- dysprosium cadmium germanide Dy2CdGe2 (P4/mbm, no. 127): HSE06 intrinsic electron or hole concentration at 300 K 1.3e+21 per cm³, intrinsic electron or hole concentration at 600 K 1.3e+21 per cm³, intrinsic electron or hole concentration at 900 K 1.4e+21 per cm³
- CdIn2SnAs4 (I-42m): HSE06+SOC intrinsic electron or hole concentration at 300 K 2.7e+15 per cm³, intrinsic electron or hole concentration at 600 K 1.8e+17 per cm³, intrinsic electron or hole concentration at 900 K 1e+18 per cm³